Computed values

crystal & system & functional & result \\
\hline
gaseous AgCl(PMe3) & name: chloro(trimethylphosphine)silver & ωB97X-D3(BJ) & zero point energy (ZPE) 3.172 eV \\
gaseous Zn(OEt)2⁻ & doublet, anion of: diethoxozinc & ωB97X-D3(BJ) & zero point energy (ZPE) 3.753 eV \\
gaseous Pt(CO)2(NCMe)⁺ & doublet, cation of: (acetonitrile)dicarbonylplatinum & ωB97X-D3(BJ) & zero point energy (ZPE) 1.719 eV \\
gaseous CHF2O & name: difluoromethoxy radical & ωB97X-D3(BJ) & zero point energy (ZPE) 0.647 eV; lowest normal-mode frequency (harmonic) 482 cm⁻¹; highest harmonic vibrational frequency 2958 cm⁻¹ \\